- fluorinated bixbyite In2O3(111), with 3.4 F per nm², reaction In(NMe2)* + F* + Ga(NMe2)3(g) → In(NMe2)2* + GaF(NMe2)2(g) at a top In atom (originally bonded to 3 O and 3 F), 1.78 nm² cell: r²SCAN+rVV10 (remark: not checked against measurements; a state may be metastable) reaction energy for uptake of the ligand 0.45 eV